Computed values

r²SCAN run on Zn₂SeO₅ (No. 15) finished: crystal density = 5.88 g/cm3, ΔE vs. competing phases = 113 meV per atom, cohesive energy (E_coh) = 3.50 eV/atom
r²SCAN run on spinel Cu2GeO4 (I41/amd) finished: crystal density = 5.79 g/cm3, ΔE vs. competing phases = 42 meV per atom, cohesive energy (E_coh) = 4.47 eV/atom
r²SCAN run on Ti₂VC₃ (No. 71) finished: crystal density = 5.22 g/cm3, ΔE vs. competing phases = 22 meV per atom, cohesive energy (E_coh) = 6.97 eV/atom, total DOS at the Fermi energy = 0.34 per eV per atom
r²SCAN run on LiPt₂ (No. 227), no spin finished: crystal density = 13.13 g/cm3, cohesive energy (E_coh) = 4.78 eV/atom, total DOS at the Fermi energy = 0.353 per eV per atom
r2SCAN+rVV10 run on HgCdPI (No. 51) finished: crystal density = 6.26 g/cm3, ΔE vs. competing phases = 33 meV per atom, cohesive energy (E_coh) = 2.08 eV/atom
B3LYP run on SrMg₃₁Ge₁₆ (No. 217) finished: crystal density = 3.08 g/cm3, ΔE vs. competing phases = 22 meV per atom
r2SCAN+rVV10 run on ordered Cd₀.₅Zn₀.₅Sb (No. 19) finished: crystal density = 6.63 g/cm3, ΔE vs. competing phases = 21 meV per atom, cohesive energy (E_coh) = 2.20 eV/atom
r²SCAN run on SmNbSi (P4/nmm) finished: crystal density = 6.92 g/cm3, ΔE vs. competing phases = -30 meV per atom, total DOS at the Fermi energy = 0.36 per eV per atom
r2SCAN+U run on CaTi₅O₁₁ (No. 62) finished: crystal density = 3.73 g/cm3, ΔE vs. competing phases = 3 meV per atom
r²SCAN run on Ni₃Ir₂ (No. 12) finished: crystal density = 15.46 g/cm3, ΔE vs. competing phases = 28 meV per atom, cohesive energy (E_coh) = 5.63 eV/atom, total DOS at the Fermi energy = 1.09 per eV per atom
r²SCAN run on Pd₄InAs (No. 26) finished: crystal density = 10.51 g/cm3, ΔE vs. competing phases = 71 meV per atom, cohesive energy (E_coh) = 4.06 eV/atom, total DOS at the Fermi energy = 0.41 per eV per atom
r²SCAN run on HoNi₅Ga₇ (No. 44) finished: crystal density = 8.80 g/cm3, ΔE vs. competing phases = 40 meV per atom, total DOS at the Fermi energy = 0.35 per eV per atom
r2SCAN+rVV10 run on NiGe₈As₇Te₂₀ (No. 8) finished: crystal density = 6.37 g/cm3, ΔE vs. competing phases = 48 meV per atom, cohesive energy (E_coh) = 3.04 eV/atom, total DOS at the Fermi energy = 0.21 per eV per atom
r²SCAN run on Pd₅InP (No. 123) finished: crystal density = 10.37 g/cm3, ΔE vs. competing phases = -65 meV per atom, cohesive energy (E_coh) = 4.36 eV/atom, total DOS at the Fermi energy = 0.15 per eV per atom
HSE06 run on Ca₁₆ON₈F₇ (No. 2) finished: crystal density = 3.05 g/cm3, ΔE vs. competing phases = 34 meV per atom
r2SCAN+rVV10 run on NdGaSi₂O₇ (No. 14) finished: crystal density = 5.06 g/cm3, ΔE vs. competing phases = -4 meV per atom
r²SCAN run on ScMoB4 (P6/mmm) finished: crystal density = 5.54 g/cm3, ΔE vs. competing phases = 74 meV per atom, cohesive energy (E_coh) = 6.44 eV/atom, total DOS at the Fermi energy = 0.31 per eV per atom
r2SCAN+rVV10 run on famatinite-type Cu₃AsSe₄ finished: crystal density = 5.72 g/cm3, ΔE vs. competing phases = -6 meV per atom, cohesive energy (E_coh) = 3.46 eV/atom, total DOS at the Fermi energy = 0.23 per eV per atom [observed: density = 5.61 g/cm³]
r²SCAN run on AuHf7O16 (P1) finished: crystal density = 10.54 g/cm3, ΔE vs. competing phases = 88 meV per atom, cohesive energy (E_coh) = 7.15 eV/atom
r2SCAN+U run on Ga₇VMo₈O₃₂ (No. 42) finished: crystal density = 5.92 g/cm3, ΔE vs. competing phases = 23 meV per atom
r²SCAN run on Zr₃Sn (No. 82) finished: crystal density = 6.93 g/cm3, ΔE vs. competing phases = 45 meV per atom, cohesive energy (E_coh) = 5.46 eV/atom, total DOS at the Fermi energy = 1.12 per eV per atom
optB86b-vdW run on TiW2O8 (C2/m) finished: crystal density = 5.97 g/cm3, ΔE vs. competing phases = 70 meV per atom
r²SCAN run on Ti₃Be₂ (No. 127), no spin finished: crystal density = 3.86 g/cm3, cohesive energy (E_coh) = 4.32 eV/atom, total DOS at the Fermi energy = 1.295 per eV per atom
r2SCAN+rVV10 run on Sr₂Rh₂Sb (No. 15) finished: crystal density = 6.99 g/cm3, ΔE vs. competing phases = 47 meV per atom, cohesive energy (E_coh) = 4.34 eV/atom, total DOS at the Fermi energy = 0.20 per eV per atom